Simulation summary

r2SCAN meta-GGA run on (10-10)-oriented Ba3Bi2TeO9 surface (space group P-3c1, no. 165), top layer O, then BaBi finished: surface formation energy = 0.69 J m-2
r2SCAN meta-GGA run on Ba2IrO4 (space group I41/acd), (103) surface, ending in BaO2 over Ir finished: surface formation energy = 0.86 J m-2
r2SCAN meta-GGA run on RbSbBrF3 (space group P-1), (001) surface, ending in F over Rb finished: surface formation energy = 0.19 J m-2
r²SCAN+rVV10 run on BaP4Te2 (space group Pnma), (001) surface, ending in Te over P, P, BaTe and 2 P finished: surface formation energy = 0.46 J m-2
r²SCAN+rVV10 run on C4H4BrCsN2O3 (space group P21/c), (111) surface, ending in H over OHBr finished: surface formation energy = 0.21 J m-2
r²SCAN+rVV10 run on (0001)-oriented Mn3Cr2Te8 surface (space group P-3m1, no. 164), top layer half a layer of Cr, then 3 Te finished: surface formation energy = 0.46 J m-2
r2SCAN meta-GGA run on Sr2CaTeO6 (space group P21/c), (10-1) surface, ending in O over O finished: surface formation energy = 1.36 J m-2
r²SCAN+rVV10 run on (101)-oriented Ga4SnSb2Se surface (space group I-42m, no. 121), top layer half a layer of Sn, then Ga finished: surface formation energy = 0.79 J m-2